Simulation summary

Formula, Case, Theory, Shortest O-Pd bond length between adsorbate and surface [Å]
methyl alcohol adsorbed on an uncovered palladium (111) surface, "coverage 0.95 per nm², intact", vdW-DF2, 2.45